r2SCAN run on BaAu₄In₂Bi (#166) finished: nearest neighbours (Au–In) = 2.78 Å, nearest neighbours (Au–Bi) = 3.07 Å, nearest neighbours (Ba–Au) = 3.40 Å
r²SCAN shifted to the HSE06 gap run on MgCrO4 (C2/m) finished: refractive index at 589 nm (at 33° from a) = 2.11, refractive index at 589 nm (along b) = 2.16, refractive index at 589 nm (at 47° from c) = 2.20
r2SCAN run on Yb2Pd6In13 (C2/m) finished: permittivity at 633 nm (ε1) = -11, permittivity at 633 nm (ε2) = 24
r²SCAN+U run on NiP₂TeO₈ (#2) finished: electron density of states mass = 16 m_e, effective density of conduction states at 300 K = 1.6e+21 per cm³, distance to the next conduction band of its spin = 0.20 eV, hole mass = 3.1 m_e, hole density of states mass = 3.0 m_e, effective density of valence states at 300 K = 1.3e+20 per cm³
HSE06 run on CsNaSiF₆ (#149) finished: calculated band gap = 8.73 eV
r2SCAN run on Sc6Rh5In (Immm) finished: unscreened plasma energy of free electrons = 3.78 eV, least unscreened plasma energy over polarisations = 3.39 eV, lowest plasmon = 12.55 eV, plasmonic quality −ε1/ε2 at 633 nm = 0.44, sunlight absorbed by an opaque piece = 40 %, daylight through a 10 nm film = 51 %
r2SCAN run on MnNiCuIn (F-43m) finished: log moment slope with log volume = 0.38, hydrostatic bulk modulus = 127 GPa
r²SCAN+U+rVV10 run on MnSeO4·5H2O (P-1) finished: electron density of states mass = 0.42 m_e, effective density of conduction states at 300 K = 6.9e+18 per cm³, distance to the next conduction band of its spin = 0.81 eV, distance to the conduction bottom of the other spin = 0.06 eV, hole mass = 13 m_e, hole density of states mass = 7.4 m_e
r2SCAN run on CsNpOsO₆ (#74) finished: hole mass (along a) = 0.32 m_e, hole mass (along c) = 3.1 m_e, hole mass (along b) = 5.5 m_e
r2SCAN run on Hf₆P₂S (#12) finished: states at the Fermi level per eV per atom of its element (Hf 5d) = 0.73, states at the Fermi level per eV per atom of its element (P 3p) = 0.079, states at the Fermi level per eV per atom of its element (S 3p) = 0.054
r2SCAN run on YCo₂Zn₅ (#71) finished: reflectance (450 nm) = 59 %, reflectance (550 nm) = 66 %, reflectance (633 nm) = 70 %, reflectance (650 nm) = 70 %
r²SCAN+U+rVV10 run on TlAgMnBr₄ (#11) finished: nearest neighbours (Mn–Br) = 2.48 Å, nearest neighbours (Ag–Br) = 2.66 Å, nearest neighbours (Tl–Br) = 3.26 Å
r2SCAN run on YAcCo₄B₄ (#123) finished: states at the Fermi level per eV per atom of its element (Y 4d) = 0.43, states at the Fermi level per eV per atom of its element (Ac 6d) = 0.54, states at the Fermi level per eV per atom of its element (Ac 5f) = 0.14, states at the Fermi level per eV per atom of its element (Co 3d) = 0.44, states at the Fermi level per eV per atom of its element (B 2p) = 0.16
r2SCAN run on Mg₈CuGa₂ (#12) finished: reflectance (450 nm) = 80 %, reflectance (550 nm) = 77 %, reflectance (633 nm) = 75 %, reflectance (650 nm) = 75 %
r2SCAN run on RbPrHP₃O₁₀ (#2) finished: energy of formation = -2.60 eV/atom
r2SCAN run on Ta₄MoMn (#123) finished: field gradient Vzz (Mo) = 2.70 ×10²¹ V/m², field gradient's asymmetry (Mo) = 0.00, quadrupole coupling size (Mo) = 1.43 MHz, highest NQR line (Mo) = 0.430 MHz, field gradient Vzz (Mn) = -2.12 ×10²¹ V/m², field gradient's asymmetry (Mn) = 0.00
HSE06 run on CaGa₂O₄ (calcium gallate) (#227) finished: calculated band gap = 4.55 eV
r2SCAN run on Cs₈Au₅At (#82) finished: states at Fermi level with spin-orbit coupling = 0.86 per eV per atom
r²SCAN + spin-orbit coupling run on C₆H₁₄Cl₂N₈Sn (#14) finished: valence spin splitting = 0.00 meV, valence spin splitting coefficient α = 0.00 eV Å, conduction spin splitting = 0.00 meV, conduction spin splitting coefficient α = 0.00 eV Å
r2SCAN run on DyAl2 (Fd-3m) finished: colour CIELAB (L*) = 84, colour CIELAB (a*) = -3, colour CIELAB (b*) = 5, colour CIELAB (C*) = 6
r2SCAN run on BaMn₂Al₉ (#191) finished: interband ε2 (3 eV) = 17, interband ε2 (5 eV) = 8.0
r2SCAN run on Cr4SnSe8 (R-3m), 119Sn Mössbauer spectrum finished: isomer shift against CaSnO3 or SnO2 (Sn) = 2.90 mm/s, quadrupole splitting (Sn) = 0.25 mm/s, field gradient Vzz (Sn) = -2.98 ×10²¹ V/m², field gradient's asymmetry (Sn) = 0.00
r2SCAN run on Ti₄NiBi₂ (#140) finished: quadrupole coupling size (Ni) = 8.12 MHz, highest NQR line (Ni) = 4.06 MHz, field gradient Vzz (Bi) = -4.97 ×10²¹ V/m², field gradient's asymmetry (Bi) = 0.00, quadrupole coupling size (Bi) = 50.7 MHz, highest NQR line (Bi) = 8.45 MHz
r²SCAN+rVV10 run on KCaInCl4 (I4mm) finished: energy above hull = 81 meV/atom, cohesive energy = 3.67 eV/atom, density = 2.56 g/cm³
r2SCAN run on WFe₃ (#71) finished: volume = 12.5 Å³/atom
r²SCAN+rVV10 run on C₁₀H₈Cl₂I₂N₂Pt (#15) finished: mean electron mass = 8.10 m_e
r²SCAN shifted to the HSE06 gap run on Eu₂BN₂Br (#166) finished: calculated onset above band gap = 0.16 eV, onset of direct absorption at 10 per μm = 2.68 eV, direct absorption at 589 nm = 1.2 per μm, efficiency of an ideal solar cell 0.5 μm thick by direct absorption = 20.8 %
r2SCAN run on Sc₃InO (#74) finished: shear modulus = 63.6 GPa, Young's modulus = 157 GPa, Poisson ratio = 0.23, density = 4.92 g/cm³, hydrostatic bulk modulus = 96.3 GPa, universal anisotropy index = 0.12
r²SCAN+rVV10 run on Tl₂CeNpSe₄ (#10) finished: energy of formation = -1.47 eV/atom
r2SCAN run on Pd2Pt12B5 (C2/m) finished: states at the Fermi level per eV per atom of its element (Pd 4d) = 0.58, states at the Fermi level per eV per atom of its element (Pt 5d) = 0.54, states at the Fermi level per eV per atom of its element (B 2p) = 0.16
HSE06 run on Rb₂Ag₂ZrSeS₃ (#1) finished: calculated band gap = 2.85 eV
r2SCAN run on L12 Fe₃Pt finished: colour CIELAB (L*) = 80, colour CIELAB (a*) = 1, colour CIELAB (b*) = 3, colour CIELAB (C*) = 3